Computed values

Crystal & System & Theory & Remark & Nuclear quadrupole coupling constant C_Q of ⁷¹Ga [MHz] \\
\hline
glassy Ga$_2$O$_3$ & Ga atom (bonded to 5 O at 1.83 to 2.28 Å), non-defective cell, melt-quench realization 2 & r2SCAN with semicore states & such values missed their lab check; a learned potential made the glass & -16.6 \\